The P_O defect in infinite-layer FeSrO2 (P4/mmm) (25% P) was studied in revPBE, where its DOS within ~0.4 eV of EF equals 0.495 states/eV per atom, its electron spin polarization in an energy window around EF equals -31.32 %, its total spin moment per cell equals 5.776 Bohr magnetons and its maximum spin magnetic moment on a single atom equals 2.568 Bohr magnetons.